First-principles data

## hexagonal lanthanum oxide (La<sub>2</sub>O<sub>3</sub>) [#191], +2% biaxial strain parallel to (0001)
WC results
computed direct gap E<sub>g</sub>,dir: 1.978 eV
measured: La2O3 (C-form, Ia-3): optical gap = 5.6 eV (film, onset of strong absorption, UV absorption edge)

## tetragonal ZrOSe [#115]
HSE06@PBE results
computed direct gap E<sub>g</sub>,dir: 1.903 eV